Calculated properties

According to LAK ΔSCF on r²SCAN geometries, an O atom (of a hydroxyl; neighbours Ga at 1.87 Å (which has 4 O), Zn at 2.09 Å (5 O), Ga at 2.29 Å (5 O); H at 0.980 Å; 0.98 Å from the defect) at interstitial H (charge -1; as a hydroxyl; nearest metals Ga at 2.3 Å, Ga at 2.3 Å, Zn at 2.4 Å, Zn at 2.5 Å and In at 3.2 Å) in amorphous InGaZnO4 (cooled at 270 K/ps) (remark: a learned potential made the glass; metals trap two of the electrons, and in HSE06 such forms are almost never as stable as charge +1; includes a lasting rearrangement of the glass; without the cell's charged background, about 0.2 eV higher per unit of positive charge) has an O 1s core-level shift (CLS) from the mean O binding energy in the pristine film of 1.77 eV. At the HSE06 ΔSCF level, an O atom (bonded to 2 Si at 1.59 to 1.65 Å with an angle of 161°; 0.8 Å into the amorphous SiO2 from the interface) in a stack of amorphous HfO2 on amorphous SiO2 (model 2) (remark: atoms' shifts narrowly missed their lab check; one small model of the interface; includes this model's interface dipole) shows a ΔBE(O 1s) vs. the amorphous HfO$_2$ interior mean of 1.44 eV. According to PBEsol ΔSCF on r²SCAN+rVV10 geometries, an O atom (bonded to Mo, and to Mg of the surface; O-Mo 1.72 Å, O-surface Mg 2.13 Å) of intact adsorbed MoO2Cl2 on bare MgO(100) (coverage 0.71 per nm²) (remark: not checked against measurements; a bond of the surface opens; less sure, as electrons probably drifted into a level that the hole pulls down) has an O 1s XPS chemical shift referenced to the O atom bonded to Mo in the free MoO$_2$Cl$_2$ molecule of -3.10 eV. At the PBEsol ΔSCF on HSE06 geometries level, an O atom (bonded to 1 Al at 1.80 Å and 2 Hf at 2.00 to 2.28 Å; 4.4 Å from the defect's centre; 1.4 Å into the amorphous HfO2 from the interface) at an O vacancy (charge +2; 1.0 Å into the amorphous Al2O3 from the interface) in a stack of amorphous HfO2 on amorphous Al2O3 (remark: atoms' shifts narrowly missed their lab check; one small model of the interface; includes a wider rearrangement of the stack) shows a defect-induced shift in the O 1s binding energy of the same atom of 0.35 eV, an O 1s ΔBE, initial-state part (with defect minus without, same atom) of 0.30 eV and a ΔE$_B$^final(O 1s), screening term only, vs. the same atom without the defect of 0.05 eV. According to r²SCAN ΔSCF on r²SCAN+rVV10 geometries, an O atom (bonded to H and O; donating an H bond to O) of intact adsorbed H2O2 on p(2×2)-O/Ir(111) (0.25 ML, fcc hollow) (coverage 0.98 per nm²) (remark: not checked against measurements; at best metastable, as a reacted form is lower) has an O 1s core-level shift relative to O bonded to H and O in gas-phase H$_2$O$_2$ (adsorbate-free surface's work function added) of -3.50 eV, an initial-state part of the O 1s shift (relative to O bonded to H and O in gaseous H2O2, after adding the adsorbate-free surface's work function) of 1.05 eV and a final-state (screening) part of the O 1s shift (relative to O bonded to H and O in gaseous H2O2, after adding the adsorbate-free surface's work function) of -4.55 eV. According to HSE06 ΔSCF, an O atom (bonded to 1 Si at 1.67 Å, 1 Ga at 1.87 Å and 1 In at 2.45 Å; at the interface) in a stack of all-amorphous SiO$_2$-on-InGaZnO$_4$ stack (remark: atoms' shifts narrowly missed their lab check; one small model of the interface) has a ΔBE(O 1s) vs. the amorphous InGaZnO$_4$ interior mean of 1.46 eV. According to r²SCAN ΔSCF, an O atom (neighbours Ga at 1.88 Å (which has 5 O), Ga at 1.89 Å (5 O), Ga at 1.91 Å (5 O)) in amorphous Ga$_2$O$_3$ (defect-free, quenched sample 4) (remark: not checked against measurements; a learned potential made the glass) has an O 1s core-level shift (CLS) from the mean O binding energy in the pristine film of 0.06 eV. At the PBEsol ΔSCF on HSE06 geometries level, an O atom (bonded to 2 Si at 1.62 Å with an angle of 146°; 2.5 Å into the amorphous SiO2 from the Si/SiO2 interface at the channel's upper face) in a stack of film of Hf$_{0.5}$Zr$_{0.5}$O$_2$ on SiO$_2$-covered Si(001) (remark: atoms' shifts narrowly missed their lab check; one small model of the interface) shows a ΔE$_B$(O 1s) relative to the average inside the amorphous SiO$_2$ on the upper channel face of -0.03 eV, a ΔE$_{init}$(O 1s) relative to the mean binding energy inside the a-SiO$_2$ on the channel's upper face of -0.04 eV and a final-state shift ΔE$_{final}$(O 1s) from the mean line inside the a-SiO$_2$ on the upper channel surface of 0.01 eV.